compound & system & method & remark & result \\
\hline
single gas-phase pair of neutral Be and Co atoms & lowest electronic state found, spin-unrestricted & scalar-relativistic r2SCAN & spin-contaminated, so the true ground state's may differ & N$_{α}$ − N$_{β}$ at R = 1.5 Å 1; N$_{α}$ − N$_{β}$ at R = 1.6 Å 1 \\
an isolated pair of neutral Mg and Pt atoms & lowest electronic state found, spin-unrestricted & scalar-relativistic ωB97M-V & unlike r2SCAN's & N$_{α}$ − N$_{β}$ at R = 0.5 Å 0.00 \\
single gas-phase pair of neutral Tc and In atoms & lowest electronic state found, spin-unrestricted & scalar-relativistic ωB97M-V & unlike r2SCAN's & N$_{α}$ − N$_{β}$ at R = 1.5 Å 0.00 \\
single gas-phase pair of neutral Ni and Cu atoms & lowest electronic state found, spin-unrestricted & scalar-relativistic r2SCAN & - & N$_{α}$ − N$_{β}$ at R = 0.25 Å 3; N$_{α}$ − N$_{β}$ at R = 0.3 Å 1; N$_{α}$ − N$_{β}$ at R = 0.35 Å 1; N$_{α}$ − N$_{β}$ at R = 0.4 Å 1; N$_{α}$ − N$_{β}$ at R = 0.45 Å 1; N$_{α}$ − N$_{β}$ at R = 0.5 Å 1 \\
single gas-phase pair of neutral Br and Xe atoms & lowest electronic state found, spin-unrestricted & scalar-relativistic LDA & unlike r2SCAN's & N$_{α}$ − N$_{β}$ at R = 0.5 Å 3 \\
single gas-phase pair of neutral Ag and Te atoms & lowest electronic state found, spin-unrestricted & scalar-relativistic r2SCAN & - & N$_{α}$ − N$_{β}$ at R = 1.4 Å 1; N$_{α}$ − N$_{β}$ at R = 1.5 Å 1; N$_{α}$ − N$_{β}$ at R = 1.6 Å 1; N$_{α}$ − N$_{β}$ at R = 1.8 Å 1; N$_{α}$ − N$_{β}$ at R = 2 Å 1; N$_{α}$ − N$_{β}$ at R = 2.2 Å 1 \\
an isolated pair of neutral N and Kr atoms & lowest electronic state found, spin-unrestricted & scalar-relativistic r2SCAN & - & N$_{α}$ − N$_{β}$ at R = 0.125 Å 1; N$_{α}$ − N$_{β}$ at R = 0.15 Å 1; N$_{α}$ − N$_{β}$ at R = 0.2 Å 1; N$_{α}$ − N$_{β}$ at R = 0.25 Å 1; N$_{α}$ − N$_{β}$ at R = 0.4 Å 1; N$_{α}$ − N$_{β}$ at R = 0.45 Å 1 \\
an isolated pair of neutral Ca and Sr atoms & lowest electronic state found, spin-unrestricted & scalar-relativistic CCSD(T) & unlike r2SCAN's & N$_{α}$ − N$_{β}$ at R = 0.9 Å 2; N$_{α}$ − N$_{β}$ at R = 1.2 Å 2; N$_{α}$ − N$_{β}$ at R = 2.6 Å 0.00; N$_{α}$ − N$_{β}$ at R = 2.8 Å 0.00 \\
single gas-phase pair of neutral Kr and La atoms & lowest electronic state found, spin-unrestricted & scalar-relativistic PBE0 & unlike r2SCAN's & N$_{α}$ − N$_{β}$ at R = 1.2 Å 1; N$_{α}$ − N$_{β}$ at R = 1.6 Å 1; N$_{α}$ − N$_{β}$ at R = 3 Å 1; N$_{α}$ − N$_{β}$ at R = 3.25 Å 1; N$_{α}$ − N$_{β}$ at R = 3.5 Å 1 \\
an isolated pair of neutral Al and Ir atoms & lowest electronic state found, spin-unrestricted & scalar-relativistic ωB97M-V & unlike r2SCAN's & N$_{α}$ − N$_{β}$ at R = 1.6 Å 0.00 \\
an isolated pair of neutral Se and Pb atoms & lowest electronic state found, spin-unrestricted & scalar-relativistic LDA & unlike r2SCAN's & N$_{α}$ − N$_{β}$ at R = 0.5 Å 2; N$_{α}$ − N$_{β}$ at R = 0.6 Å 0.00 \\
single gas-phase pair of neutral B and Tl atoms & lowest electronic state found, spin-unrestricted & scalar-relativistic r2SCAN & - & N$_{α}$ − N$_{β}$ at R = 1.1 Å 2; N$_{α}$ − N$_{β}$ at R = 1.2 Å 2; N$_{α}$ − N$_{β}$ at R = 1.3 Å 2; N$_{α}$ − N$_{β}$ at R = 1.4 Å 2; N$_{α}$ − N$_{β}$ at R = 1.5 Å 2; N$_{α}$ − N$_{β}$ at R = 1.6 Å 2 \\